Calculations on tetragonal In2GeTe [No. 122] (under biaxial strain of -0.8% in the (001) plane) with DFT (r2SCAN) yield an E_strain of 0.798 meV atom⁻¹ and a ⟨σ∥⟩ (tension positive) of -0.494 GPa.
With hybrid DFT (HSE06), we obtain for rhombohedral TaNbCo3Cu [No. 160] (under biaxial strain of -1.5% in the (0001) plane) an average volume per atom of 12 Å^3/atom.
With HISS, we obtain for orthorhombic NbRh5 [No. 65] (under biaxial strain of -2.4% in the (001) plane) an average DOS within approximately ±0.2 eV of the Fermi level of 0.418 states/eV per atom, an E_strain of 26.75 meV atom⁻¹ and a ⟨σ∥⟩ (tension positive) of -13.46 GPa.
Calculations on rhombohedral RbReCl6 [No. 148] (under biaxial strain of -1% in the (10-10) plane) with SevenNet-0 (machine-learned potential) yield a lowest optical-branch frequency at the BZ center (negative for an imaginary mode) of 27.10 cm⁻¹.
With hybrid DFT (HSE06), we obtain for tetragonal TaNbNi4Al6 [No. 139] a theoretical band gap of 0.0 eV.
Calculations on monoclinic RbPBr6 [No. 12] with DFT (LDA) yield an average volume per atom of 30 Å^3/atom.
With DFT (r2SCAN), we obtain for monoclinic CrAuTe4 [No. 10] (remark: not the ground state) a formation energy per atom of -0.3 eV per atom.
With DFT-PBEsol, we obtain for orthorhombic CaCdCu4O6 [No. 25] an average volume per atom of 12 Å^3/atom.
Calculations on tetragonal K2AlH5 [No. 123] with PET-OMAD-S (machine-learned potential) yield an elastic stiffness constant C44 of 16.44 GPa, a VRH Poisson's ratio of 0.190, a vL (polycrystal) of 5.097 km/s, a transverse acoustic velocity vT in polycrystalline form of 3.153 km/s and a ΘD (elastic) of 418.9 K.
With HSE06+D3(BJ), we obtain for triclinic SiGeTe2I2 [No. 2] a theoretical band gap of 1.2 eV.
Calculations on tetragonal NaHgPS4 [No. 82] with DFT-PBEsol yield a formation energy per atom of -0.5 eV per atom.
Calculations on tetragonal ordered Mg0.5Zn0.5Sc [No. 99] with MACE-MPA-0 (machine-learned potential) yield a G_VRH of 29.84 GPa, a Young's modulus (Voigt–Reuss–Hill average) of 74.76 GPa, an elastic stiffness constant C11 of 92.47 GPa, an elastic stiffness constant C12 of 16.10 GPa, an elastic stiffness constant C13 of 42.60 GPa and an elastic stiffness constant C33 of 65.98 GPa.
Calculations on monoclinic As4Te4SeS [No. 10] with r²SCAN+D3(BJ) yield a formation energy per atom of 0.0 eV per atom.
Calculations on hexagonal Te2Se [No. 186] (+3% strain along [1-100], no Poisson relaxation) with DFT (LDA) (remark: without LO-TO splitting) yield a highest-frequency Γ mode without LO–TO splitting of 189 cm⁻¹.
With DFT-PBEsol, we obtain for cubic Co4Ti3Mn [No. 229] a formation energy per atom of -0.3 eV per atom.
Calculations on rhombohedral ordered Mg0.4Cd0.6S [No. 160] (under biaxial strain of +1.5% in the (0001) plane) with AM05 yield an E_strain of 3.349 meV atom⁻¹ and a ⟨σ∥⟩ (tension positive) of 1.444 GPa.
With DFT (r2SCAN), we obtain for monoclinic KTiO3 [No. 12] (with the lattice vectors of KHfO3) a theoretical direct band gap of 1.952 eV.
With WC, we obtain for LiCo2GaO4 [I-42m] a theoretical direct band gap of 0.523 eV.
Calculations on Pd2Cd5Cu [Cmmm] with AM05 (remark: doubtful: it includes the strain energy of another functional's geometry) yield a formation energy per atom of -0.2 eV per atom.
With DFT (r2SCAN), we obtain for Lu6AlGaN2 [Fm-3m] a formation energy per atom of -1.1 eV per atom.
Calculations on trigonal MgZn5Te6 [No. 156] with DFT (r2SCAN) yield a harmonic mean of the directional hole effective masses of 0.308 mₑ.
With DFT-PBEsol, we obtain for cubic ordered Cd0.75Hg0.25Se [No. 215] an average volume per atom of 28 Å^3/atom.
With hybrid DFT (HSE06), we obtain for KLiO [I4/mmm] (remark: without LO-TO splitting) a highest-frequency Γ mode without LO–TO splitting of 795 cm⁻¹.
With PET-OMat-S (machine-learned potential), we obtain for orthorhombic Mg2CdZn2Te5 [No. 44] a lowest optical-branch frequency at the BZ center (negative for an imaginary mode) of 31.74 cm⁻¹, an average lattice thermal conductivity at 300 K of 5.345 W/(m·K) and a directionally averaged lattice thermal conductivity at 300 K without isotope scattering of 5.476 W/(m·K).